Computed values

Compound  Space group  Case  Method  Volume [Å³/atom]
LiZn2InO4  I-42m  -  optB88-vdW  12.8
Ti2TaAl5  I4/mmm  -  DFT (LDA)  15.3
InGa2AlO6  R-3  at a pressure of 2.5 GPa  MS-B86bl  10.6
Pd3Ni3GeSi2  P-6  -  LAK  13.4
InGa3Te3S  P3m1  -  SCAN+rVV10  29.5
KB3S5  P1  uniaxially strained by +1.2% along [010]  BEEF-vdW  21.7
SrMg2Ti2O7  Imm2  -  MACE-MPA-0 (machine-learned potential)  11.6
Bi2InS4Cl  C2/m  -  DFT (r2SCAN)  24.2